Computed values

Task: estimate the r2SCAN meta-GGA result for Ca2Pt2ZnIn3 [Cm, #8].
Answer: wavelength (dip in reflectance) 530 nm and reflectance (dip in reflectance) 48 %

Task: estimate the r2SCAN meta-GGA result for Pt9CuAl2 [P4/mmm].
Answer: states at the Fermi level 0.87 per eV per atom

Task: estimate the r2SCAN meta-GGA result for Ba3Mg2PuO9 [P-3m1, #164].
Answer: electrons per atom (filled shells, Ba 5p) 5.9, band centre from the Fermi level (filled shells, Ba 5p) -11.04 eV, electrons per atom (filled shells, Pu 6d) 1.8, band centre from the Fermi level (filled shells, Pu 6d) -4.20 eV, electrons per atom (filled shells, Pu 5f) 4.8 and band centre from the Fermi level (filled shells, Pu 5f) -2.76 eV

Q: What does r2SCAN meta-GGA give for Li3CdF6 [R3, #146]?
A: The net moment is 0.1 μB per atom.